First-principles data

[r2SCAN+D4] AgBi₂O₃F (010) [P2₁/m], film thickness 8.9 Å: calculated smallest direct gap = 2.175 eV
[BEEF-vdW] Cu2CdSiS2Se2 [Fmm2], (110) surface, 13.9 Å film: calculated smallest direct gap = 0.680 eV